Simulation summary

crystal	space group	method	result
Mg3MnN4	Pmn21	r2SCAN	states at the Fermi level 0.35 per eV per atom
CsLiSnBr6	P312	r2SCAN+rVV10	nearest neighbours (Sn–Br) 2.62 Å; nearest neighbours (Li–Br) 2.70 Å; nearest neighbours (Cs–Br) 3.56 Å
KBeInF4	P21/m, No. 11	r2SCAN+rVV10	electrons per atom (filled shells, K 3p) 6.0; band centre from the valence band top (filled shells, K 3p) -13.65 eV; electrons per atom (filled shells, In 5s) 1.5; band centre from the valence band top (filled shells, In 5s) -3.33 eV; electrons per atom (filled shells, In 5p) 0.8; band centre from the valence band top (filled shells, In 5p) -4.27 eV
Ca2SnSbO6	P21/m, No. 11	r2SCAN	reflectance (450 nm) 7 %; reflectance (550 nm) 13 %; reflectance (633 nm) 23 %; reflectance (650 nm) 23 %